Calculated properties

Calculations on Cu(hfac)(vtms) adsorbed on Al-terminated θ-CuAl2(001) precovered with 5.5 C2H5 per nm² (1.83 nm² cell, hfac: hexafluoroacetylacetonate, vtms: vinyltrimethylsilane, SiC5H12) with rev-vdW-DF2 (remark: the surface itself rearranges; it may split as it lands) yield a longest Cu-C bond length within the adsorbate of 1.99 Å, a longest C-C bond length within the adsorbate of 1.55 Å, a longest C-Si bond length within the adsorbate of 1.89 Å, a longest Cu-O bond length within the adsorbate of 1.95 Å, a O-C bond length within the adsorbate of 1.27 Å and a longest C-F bond length within the adsorbate of 1.36 Å.